Crystal & Space group & Case & Theory & DOS near E_F (about ±0.4 eV) [states/eV per atom] \\
\hline
Sr2CaPd3Sb4 & P-4m2 & neutral Sb-on-Pd antisite (5-fold site), 30-atom cell & DFT-r2SCAN & 0.405 \\
InLa7 & Fm-3m & neutral indium on the lanthanum site (next to 2 In and 10 La), supercell of 32 atoms & r²SCAN+SOC & 1.358 \\
MoZr3HfC5 & R3m & oxygen on the carbon site (site 3 of 5), 1/15 substitution & r²SCAN+D3(BJ) & 0.239 \\
ZnZrSc2 & P4/mmm & neutral missing zinc atom, supercell of 32 atoms & DFT-r2SCAN & 1.038 \\